Calculated properties

When anatase-phase TiO2 with 2 La substituted for Ti and 1 O atom removed in a cell of 8 formula units (lowest arrangement found, stress-free, space group P1) is calculated with DD-PBE0 on r²SCAN+rVV10 geometries (remark: not checked against measurements; the anatase cell is probably only metastable; the anatase cell is partly reconstructed), the theoretical band gap is 4.34 eV. When bcc-W ATGB Σ3 (552)/(112) (tilt axis [1-10]) is calculated with PBEsol + Landauer transport (remark: the same calculation in r2SCAN missed its lab check), the resistance–area product (RA) is 1.44 fΩ m², the 1 − T̄ for electrons incident from the (552) grain (T̄ = mean transmission probability) is 56.7 %, the 1 − T̄ for electrons incident from the (112) grain (T̄ = mean transmission probability) is 57.1 % and the area-normalised Landauer conductance, G/A is 0.3946 ×10¹⁵ S/m². When an ordered alloy with C on 1 of 32 Si sites in Si in Fd-3m (neutral Si31C cell of symmetry I-43m, in tension along [111], other stresses relaxed) is calculated with RPBE (remark: not checked against measurements; earlier instabilities weren't tested; the crystal gives way abruptly), the ideal tensile strength (ITS, first local maximum in true stress) is 16.4 GPa and the engineering strain corresponding to the ideal tensile strength is 12.2 %. When CsCl-type PdAl (r2SCAN structure) is calculated with r²SCAN + SOC, the mean Fermi velocity vF is 11.3 ×10⁵ m/s.